Crystal & Case & Functional & Nitrogen–oxygen bond distance in the defect center [angstrom] \\
\hline
alpha-alumina & nearest-neighbor Y_Al–N_O pair, charge state +1, C1 symmetry & RPBE at r²SCAN's lattice & 1.580 \\